Simulation summary

compound, space group, case, theory, migration energy for vacancy-mediated Li diffusion along the most favorable pathway [eV]
LiV(PO4)F, "P-1, #2", "ion: Li, by: vacancy, directions: 1", "r2SCAN+U (on a learned potential's structures, which DFT didn't relax again where its forces were small, with any size correction from that potential's own relaxations)", 0.43
Li8Sb2O9, "P-1, #2", "ion: Li, by: vacancy, directions: 1", "r2SCAN (on a learned potential's structures, which DFT didn't relax again where its forces were small, with any size correction from that potential's own relaxations)", 0.76
LiScS2, "R-3m, #166", "ion: Li, by: vacancy, directions: 1", "r2SCAN (on a learned potential's structures, which DFT didn't relax again where its forces were small, with any size correction from that potential's own relaxations)", 0.60